Simulation summary

GaS [C2/m] by r²SCAN+rVV10 → ΔE_f -0.70 eV atom⁻¹; vs experimental value: GaS (P63/mmc): formation enthalpy -46.4 kcal/mol, or -1.01 eV/atom (298 K, combustion calorimetry)